According to rVV10, an isolated sheet of Cl2 H1 Tl1 (P2_1/m) (2 layers) has an EA of 3.65 eV.
According to r²SCAN+SOC, Sb substituting for Ge in Ti5Ge3 (P-31m) (1 in 18) has an electronic density of states near the Fermi level (within about 0.4 eV) of 0.693 states/eV per atom.
According to r²SCAN+rVV10, a neutral missing La atom in La2 O6 Pt1 Zn1 (R-3) (30-atom cell) has a total spin magnetic moment of the cell of 3 μ_B and a largest on-site spin moment of 0.548 μ_B.
At the DFT (LDA) level, Al2 Ga3 N2 Sb3 (Cm) (remark: doubtful: it includes the strain energy of another functional's geometry) shows an E_form of -0.26 eV/atom.